Calculated properties

Compound, Case, Method, Remark, Defect-induced initial-state Ti 2p binding-energy shift for one atom 2.2 Å from the defect center (lower-valued of 2 site types at that distance) [eV], "Mean initial-state Ti 2p core-electron binding energy shift (ΔCEBE) induced by the defect on 2 atoms lying 2.2 Å from its centre, the higher in value of 2 classes at that radius [eV]", "Defect-induced Ti 2p core-level binding energy shift (initial-state approximation, mean of 2 atoms at 2.4 Å from the defect centre) [eV]", Initial-state Ti 2p XPS shift produced by the defect at a single atomic site 2.5 Å from its center [eV], Initial-state O 1s XPS shift produced by the defect at a single atomic site 2.7 Å from its center [eV], Initial-state O 1s XPS shift produced by the defect at a single atomic site 2.8 Å from its center [eV]
TiN(111)/orthorhombic Hf₀.₅Zr₀.₅O₂/TiN(111) stack with 5.6 additional O atoms per nm², "F on N's site (1.0 Å into the electrode from the electrode's outer plane that the polarization points towards; nearest its centre are F at 0.0 Å, Ti at 2.2 Å and Ti at 2.2 Å) in a stack", PBEsol on r2SCAN geometries, atoms' shifts narrowly missed their lab check; one small model of the interface; the oxide has a head-to-head domain wall, -0.20, -0.10, 0.03, 0.02, 0.03, 0.05